Computed values

compound & space group & case & functional & result \\
\hline
LaYC₂I₂ & Cm, No. 8 & freestanding sheet, 1-layer slab & PBE+D3(BJ) & average nearest-neighbour interatomic distance 2.303 Å; vertical height h between the lowest and highest atoms 7.195 Å; unit-cell edge length a 3.972 Å; length of lattice vector b 7.383 Å \\
SnGeO₄(001) surface & I4₁/a, No. 88 & 5.4 Å thick layer & r²SCAN & average nearest-neighbour interatomic distance 1.830 Å; slab thickness between the outermost nuclei 4.514 Å; minimum nearest-neighbour distance 1.787 Å \\
Li3AgCl3Br & I4mm & (100) surface, 7.8 Å film & PBE & average nearest-neighbour interatomic distance 2.470 Å; slab thickness between the outermost nuclei 5.298 Å; minimum nearest-neighbour distance 2.327 Å \\
CoNiGeSi(001) surface & P2₁, No. 4 & 13.6 Å thick layer & PBEsol & average nearest-neighbour interatomic distance 2.295 Å; slab thickness between the outermost nuclei 12.98 Å; minimum nearest-neighbour distance 2.185 Å \\
HfZrC₂(10-10) surface & R-3m, No. 166 & 4.7 Å thick layer & PBEsol & average nearest-neighbour interatomic distance 2.153 Å; slab thickness between the outermost nuclei 3.471 Å; minimum nearest-neighbour distance 2.134 Å \\
BaTa2O6 & Pbam & (100) surface, 12.2 Å film & PBEsol & average nearest-neighbour interatomic distance 2.004 Å; slab thickness between the outermost nuclei 11.39 Å; minimum nearest-neighbour distance 1.822 Å \\
NbWTe4 & - & sheet & PBEsol & average nearest-neighbour interatomic distance 2.724 Å; vertical height h between the lowest and highest atoms 3.830 Å; unit-cell edge length a 3.526 Å; length of lattice vector b 6.113 Å; average distance d_avg from Te to the 3 nearest atoms 2.748 Å \\
WVS₄ & C2/m, No. 12 & freestanding sheet, 1-layer slab & PBE+D3(BJ) & average nearest-neighbour interatomic distance 2.366 Å; vertical height h between the lowest and highest atoms 3.064 Å; unit-cell edge length a 3.157 Å; length of lattice vector b 5.480 Å \\
zinc-blende ZnSe(110) surface & - & 8.1 Å thick layer & PBE & average nearest-neighbour interatomic distance 2.430 Å; slab thickness between the outermost nuclei 6.455 Å; minimum nearest-neighbour distance 2.420 Å \\
InAlSb₂(11-20) surface & P3m1, No. 156 & 4.5 Å thick layer & PBEsol & average nearest-neighbour interatomic distance 2.668 Å; slab thickness between the outermost nuclei 3.016 Å; minimum nearest-neighbour distance 2.631 Å \\
WGeSi(010) surface & Cmcm, No. 63 & 16.1 Å thick layer & PBE & average nearest-neighbour interatomic distance 2.617 Å; slab thickness between the outermost nuclei 15.32 Å; minimum nearest-neighbour distance 2.483 Å \\
CsCl-type TiRu(110) surface & - & 6.5 Å thick layer & PBE & average nearest-neighbour interatomic distance 2.621 Å; slab thickness between the outermost nuclei 4.339 Å; minimum nearest-neighbour distance 2.581 Å \\
InGaS₃(11-20) surface & R3c, No. 161 & 6.4 Å thick layer & PBEsol & average nearest-neighbour interatomic distance 2.351 Å; slab thickness between the outermost nuclei 5.524 Å; minimum nearest-neighbour distance 2.248 Å \\
RhPtAl₂(110) surface & P4/mmm, No. 123 & 8.8 Å thick layer & PBE & average nearest-neighbour interatomic distance 2.553 Å; slab thickness between the outermost nuclei 6.694 Å; minimum nearest-neighbour distance 2.468 Å \\
Sn₃ZnO₄ & Pmm2, No. 25 & freestanding sheet, 2-layer slab & PBE+D3(BJ) & average nearest-neighbour interatomic distance 2.119 Å; vertical height h between the lowest and highest atoms 7.153 Å; mean spacing of neighbouring layers 4.788 Å \\
Sr2Bi & I4/mmm & (100) surface, 10.1 Å film & PBEsol & average nearest-neighbour interatomic distance 3.357 Å; slab thickness between the outermost nuclei 8.863 Å; minimum nearest-neighbour distance 3.203 Å \\
monoclinic Ga₂O₃(100) surface & - & 6.1 Å thick layer & PBE & average nearest-neighbour interatomic distance 1.888 Å; slab thickness between the outermost nuclei 4.151 Å; minimum nearest-neighbour distance 1.872 Å \\
InAlPAs(11-20) surface & P3m1, No. 156 & 8.2 Å thick layer & PBEsol & average nearest-neighbour interatomic distance 2.414 Å; slab thickness between the outermost nuclei 6.614 Å; minimum nearest-neighbour distance 2.315 Å \\
Cd₂Hg₂SeTe₃(11-20) surface & R3m, No. 160 & 4.6 Å thick layer & r²SCAN & average nearest-neighbour interatomic distance 2.700 Å; slab thickness between the outermost nuclei 2.901 Å; minimum nearest-neighbour distance 2.589 Å \\
NiAl2 & Immm & (001) surface, 16.0 Å film & PBE & average nearest-neighbour interatomic distance 2.558 Å; slab thickness between the outermost nuclei 14.77 Å; minimum nearest-neighbour distance 2.539 Å \\
YAl3N4 & Cm & (010) surface, 8.2 Å film & PBE & average nearest-neighbour interatomic distance 1.903 Å; slab thickness between the outermost nuclei 7.299 Å; minimum nearest-neighbour distance 1.806 Å \\
TiNiGe₂(100) surface & Pmn2₁, No. 31 & 7.7 Å thick layer & PBEsol & average nearest-neighbour interatomic distance 2.453 Å; slab thickness between the outermost nuclei 6.172 Å; minimum nearest-neighbour distance 2.342 Å \\
AgBiO₂(010) surface & C2/m, No. 12 & 8.8 Å thick layer & PBEsol & average nearest-neighbour interatomic distance 2.063 Å; slab thickness between the outermost nuclei 7.049 Å; minimum nearest-neighbour distance 1.998 Å \\
TeO₂(010) surface & P2₁2₁2₁, No. 19 & 9.9 Å thick layer & PBEsol & average nearest-neighbour interatomic distance 1.890 Å; slab thickness between the outermost nuclei 9.317 Å; minimum nearest-neighbour distance 1.813 Å \\
HfTiSi₂(100) surface & Pmn2₁, No. 31 & 3.7 Å thick layer & PBE & average nearest-neighbour interatomic distance 2.530 Å; slab thickness between the outermost nuclei 2.156 Å; minimum nearest-neighbour distance 2.431 Å \\
Cu & - & film with its surfaces parallel to the (001) planes, approx. thickness 14 Å, Co instead of the outermost Cu & PBEsol & average nearest-neighbour interatomic distance 2.502 Å; vertical height h between the lowest and highest atoms 12.47 Å; substituent–host nearest-neighbor distance in the film 2.489 Å \\
Mg₄ZnO₅(110) surface & I4/mmm, No. 139 & 4.2 Å thick layer & PBEsol & average nearest-neighbour interatomic distance 2.101 Å; slab thickness between the outermost nuclei 2.271 Å; minimum nearest-neighbour distance 2.095 Å \\
InAl3N4 & Cm & (010) surface, 4.8 Å film & PBEsol & average nearest-neighbour interatomic distance 1.864 Å; slab thickness between the outermost nuclei 3.499 Å; minimum nearest-neighbour distance 1.798 Å \\
MgCu2O3 & Pmmn & (010) surface, 4.8 Å film & PBE & average nearest-neighbour interatomic distance 2.033 Å; slab thickness between the outermost nuclei 2.765 Å; minimum nearest-neighbour distance 2.033 Å \\
α-Ti(11-20) surface & - & 8.8 Å thick layer & PBE & average nearest-neighbour interatomic distance 2.762 Å; slab thickness between the outermost nuclei 7.115 Å; minimum nearest-neighbour distance 2.733 Å \\
Bi₃SbS₂Te₄(010) surface & Cm, No. 8 & 4.2 Å thick layer & LDA & average nearest-neighbour interatomic distance 2.650 Å; slab thickness between the outermost nuclei 4.056 Å; minimum nearest-neighbour distance 2.452 Å \\
D019 Fe₃Ga(0001) surface & - & 6.2 Å thick layer & PBEsol & average nearest-neighbour interatomic distance 2.478 Å; slab thickness between the outermost nuclei 4.526 Å; minimum nearest-neighbour distance 2.457 Å \\